First-principles data

compound & system & theory & remark & work function of the uncoated surface [eV] \\
\hline
clean Ir(111) & ordered monolayer of the thiol C12H10S (R-SH → RS* + ½ H2, R = biphenyl-4-yl), packing density 5.24 molecules/nm², 2 per supercell & BEEF-vdW on rev-vdW-DF2 geometries & not checked against measurements & 5.71 \\
clean Al(111) & ordered monolayer of the carboxylic acid C13H10O2 (R-COOH → RCOO* + ½ H2, R = biphenyl-4-yl), packing density 4.15 molecules/nm², 2 per supercell & rev-vdW-DF2 & not checked against measurements & 4.24 \\